Simulation summary

* tetragonal PtAuAgIn [P42/mmc]: r2SCAN+SOC formation energy -0.22 eV/atom
* tetragonal Ba2ZnAl7 [P-4m2]: GGA-PBEsol formation energy -0.25 eV/atom
* tetragonal Rb2TeO4 [I-42m]: LDA electron effective mass m* 0.72 m0
* orthorhombic TiHfCN [Pmm2], in the TiNbCN lattice: GGA-PBEsol density of electronic states g(E) within roughly 0.2 eV on either side of the Fermi level 0.638 states/eV per atom, Fermi-surface average of vF 2.789 10⁵ m/s, orientationally averaged unscreened plasma frequency 3.845 eV, bulk resistivity × MFP, directional mean 10.77 10⁻¹⁶ Ω m²